{"formula": "reaction Ti(N(CH3)2)2(C2H5)Cl* → Ti(N(CH3)2)2(C2H4)Cl* + H* on Al-terminated Al3Ti(110)", "xc": "RPBE//rev-vdW-DF2", "remark": "further bonds break past the saddle", "activation barrier from the adsorbed reactant [eV]": 0.53}